According to HSE03, cubic Cu₄WHf [#216] (in the unit cell of HfWZn₄) has a density of states within about 0.2 eV of the Fermi level of 0.527 states/eV per atom, a spin polarisation near the Fermi level of -31.94 % and a largest spin moment on one atom of 2.124 μB. According to MACE-MPA-0 (machine-learned potential), cubic TiZrBa₂S₆ [#225] has a lowest optical phonon at the zone centre (negative if imaginary) of -88.39 cm⁻¹. According to DFT-PBEsol, orthorhombic In₂NP [#26] has a volume of 20 Å³/atom. At the DFT-r2SCAN level, BaSrIr4Ge4 [Cmmm] (remark: without LO-TO splitting) shows a highest zone-center phonon frequency of 247 cm-1. According to DFT-PBEsol, trigonal TiLi₂N₂ [#164] has a volume of 9 Å³/atom. At the DFT (LDA) level, orthorhombic Ti₂N₂O [#36] (remark: without LO-TO splitting) shows a highest zone-center phonon frequency of 888 cm-1. At the DFT-r2SCAN level, monoclinic Zn₄SeS₂Te [#8] (+2.4% strain applied along the [100] axis) shows a volume of 23 Å³/atom. According to PBEsol+SOC, ScVO2Br2 [Pmm2] has a net magnetic moment of 0.3 μB/atom. At the GFN1-xTB (tight binding) level, tetragonal Ga₄PAs₂Sb [#115] shows a bulk modulus of 60 GPa. According to DFT-r2SCAN, LiNbO3-type ZnTiO3 [R3c] has a lattice constant a of 5.083 Å, a lattice constant c of 13.75 Å, a density of 5.222 g/cm³, a mean distance to the nearest neighbour of 1.889 Å, a shortest distance from Ti to its first shell of neighbours of 1.858 Å and a longest distance from Ti to its first shell of neighbours of 1.858 Å. As measured, it has a = 5.095, c = 13.718 Å (LiNbO3 type). As measured, ZnTiO3 (R-3) has a density of 5.12 g/cm³ (298 K). According to r²SCAN+SOC, Y4AsBiSb2 [Cmmm] (-3.6% biaxial strain in the (001) plane) has a volume of 28 Å³/atom. According to vdW-DF, monoclinic TiZrHf₂S₈ [#6] (remark: doubtful: the cell and its end members may not have kept one structure) has an energy of mixing from HfZrS4 and HfTiS4 in the P2/m structure of 6.061 meV/atom.